crystal  symmetry  system  functional  remark  result  experimental value
rutile-type SiO2  -  -  DFT (PBEsol)  -  CBM effective mass 0.43 mₑ  SiO2 (amorphous): electron mass = 0.5 m_e (film, tunnelling effective mass, thermally grown thin oxide, Fowler-Nordheim tunnelling)
TaBGe2  P3m1  -  r2SCAN meta-GGA  without LO-TO splitting  highest phonon wavenumber at q = 0 (without LO–TO splitting) 561 1/cm  -
orthorhombic Si2GeO6  No. 21  (001) plane strained biaxially by -0.8%  DFT (PBE)  -  maximum distance from Ge to its first-shell neighbors 1.742 Å; out-of-plane strain normal to (001) 0.982 %  -
cubic ZrO2  Fm-3m  -  r2SCAN meta-GGA  -  calculated energy band gap 4.0 eV  band gap = 5.7 eV (cubic)
hexagonal BaCaMn2O6  No. 187  constrained to the BaSrMn2O6 lattice  r2SCAN meta-GGA  -  maximum site-projected spin moment 2.841 Bohr magnetons  -
Rb2NiTe2  Immm  -  DFT (PBE)  -  minimum optical phonon frequency ω_min at the Γ point (imaginary modes negative) 40.18 1/cm  -
tetragonal MgSn5O6  No. 99  (001) plane strained biaxially by +0.8%  r2SCAN+D3(BJ)  -  calculated energy band gap 0.7 eV  -
orthorhombic MnS2  No. 58  -  DFT (PBEsol)  -  cell length a 4.627 Å; b lattice parameter 5.481 Å; cell length c 3.187 Å; crystallographic density Dx 4.893 g/cm³; mean NN distance 2.207 Å; shortest S–X distance (X in the first shell) 2.207 Å  MnS2 (hauerite, Pa-3): density = 3.481 g/cm³ (301 K, X-ray cell volume)
tetragonal Sr3ZrTi2O9  No. 123  -  DFT (PBEsol)  -  calculated smallest valence-to-conduction band gap at the same k-point 2.028 eV  -
rhombohedral Al2PAs  No. 160  biaxially strained by +2% in the (0001) plane, cell otherwise fixed  r2SCAN+D3(BJ)  -  strain energy 10.74 meV/atom; mean in-plane stress σ∥ (positive = tensile) 3.909 GPa  -
monoclinic GaAlAs2  No. 8  -  GFN1-xTB (tight binding)  -  volume 23 A^3/atom  -
monoclinic Sc2In2Al3N7  No. 8  (001) plane strained biaxially by -2.25%  DFT (PBEsol)  -  out-of-plane strain normal to (001) 1.568 %  -
VNbO4  -  atomically thin sheet  DFT-LDA  -  vacuum work function 7.6 eV  -
hexagonal Sr6GaN5  No. 193  -  DFT (PBE)  -  elastic stiffness c13 24.48 GPa; elastic stiffness c33 126.4 GPa; elastic stiffness c44 16.24 GPa; ν_VRH 0.300; polycrystalline longitudinal elastic wave velocity vl 4.734 km/s; S-wave velocity of the polycrystalline material 2.528 km/s  -
monoclinic Sr2MnTeO6  No. 12  -  DFT (PBE)  -  net spin moment 0.5 μ_B/atom  -
monoclinic Co2SnO5  No. 15  -  PBE+U  -  cell length a 10.12 Å; b lattice parameter 5.273 Å; cell length c 7.256 Å; angle between the a and c axes of the conventional cell 111.8 deg  -